Simulation summary

Task: estimate the GGA-PBEsol result for a Mg dopant on a Lu site in La2YLuO6 in P21/c (on 1 of 4 sublattice sites) (remark: doubtful: the moment doesn't fit the electron count, so bands are partly filled on this k-mesh).
Answer: calculated largest eigenvalue gap in the neighborhood of the Fermi level 4.316 eV and calculated electronic gap between occupied and empty levels 0.000 eV

Q: What does GGA-PBEsol give for a (11-20)-oriented surface of Si4C in R-3m (3.5-Å-thick slab) (remark: doubtful)?
A: The density of states within about 0.2 eV of the Fermi energy is 0.182 states/eV per atom.

Q: What does r²SCAN give for MgCuVO4 in Cmcm?
A: The calculated largest eigenvalue gap in the neighborhood of the Fermi level is 1.359 eV and the calculated electronic gap between occupied and empty levels is 1.359 eV.

Task: estimate the HSE12 result for a (10-10)-oriented surface of TiNbNi2Zn2 in P-3m1 (14.7-Å-thick slab).
Answer: density of states within about 0.2 eV of the Fermi energy 0.397 states/eV per atom

Q: What does HSE06 give for a (010)-oriented surface of Ti2AgAl3 in Cmmm (18.6-Å-thick slab)?
A: The density of states within about 0.2 eV of the Fermi energy is 0.374 states/eV per atom.

Q: What does r²SCAN+rVV10 give for a neutral Rh antisite on the Zr site in ZrMnRh2 in Fm-3m (calculated in a cell of 32 atoms)?
A: The density of states within about 0.4 eV of the Fermi energy is 0.379 states/eV per atom, the spin polarization near the Fermi level is -4.24 %, the cell spin magnetic moment is 40.89 μ_B and the maximum site-projected spin moment is 4.178 μ_B.

Q: What does HSE06 give for a neutral C interstitial in Ta2Nb3C2N3 in P3m1 (40-atom cell)?
A: The density of states within about 0.4 eV of the Fermi energy is 0.226 states/eV per atom.

Q: What does r²SCAN+D3(BJ) give for Ta2MoS5Se in Cm?
A: The atomic volume is 19.2 Å^3/atom.